Task: estimate the DFT (r2SCAN) result for GaN(0001) with a ZrH overlayer.
Answer: interface energy E_int -0.74 J m-2

Task: estimate the DFT (r2SCAN) result for CdZnTe2(001) with a TiC overlayer.
Answer: interface energy E_int 1.23 J m-2

Task: estimate the DFT (r2SCAN) result for GaAs(001) with a TiS overlayer.
Answer: interface energy E_int 0.81 J m-2

Task: estimate the DFT (r2SCAN) result for GaN(000-1) with a Zr3Cu4Si2 overlayer.
Answer: interface energy E_int -0.28 J m-2

Task: estimate the DFT (r2SCAN) result for ScAu on Ga2AsSb(001).
Answer: interface energy E_int 0.07 J m-2

Task: estimate the DFT (r2SCAN) result for In2AsP(110) with a Be overlayer.
Answer: interface energy E_int 1.58 J m-2

Task: estimate the DFT (r2SCAN) result for ZnO(10-10) with a WSi2 overlayer.
Answer: interface energy E_int 1.80 J m-2

Task: estimate the DFT (r2SCAN) result for ZnO(000-1) with a SrVO3 overlayer.
Answer: interface energy E_int 0.75 J m-2

Task: estimate the DFT (r2SCAN) result for Si(001) with a TiIr3 overlayer.
Answer: interface energy E_int -0.20 J m-2

Task: estimate the DFT (r2SCAN) result for GaSb(001) with an α-FeSi2 overlayer.
Answer: interface energy E_int 1.75 J m-2

Q: What does DFT (r2SCAN) give for SiGe(110) with a LaPt2 overlayer?
A: The interface energy E_int is 0.06 J m-2.

Q: What does DFT (r2SCAN) give for Nb4N5 on AlN(0001)?
A: The interface energy E_int is 1.34 J m-2.

Q: What does DFT (r2SCAN) give for InAs(001) with a ZrNi2Ga overlayer?
A: The interface energy E_int is 0.44 J m-2.

Task: estimate the DFT (r2SCAN) result for AlN(000-1) with a CoGa overlayer.
Answer: interface energy E_int 1.54 J m-2

Task: estimate the DFT (r2SCAN) result for Cd2SeTe(001) with a CaSn3 overlayer.
Answer: interface energy E_int -0.86 J m-2

Q: What does DFT (r2SCAN) give for AlGaAs2(001) with a Ru overlayer?
A: The interface energy E_int is 1.37 J m-2.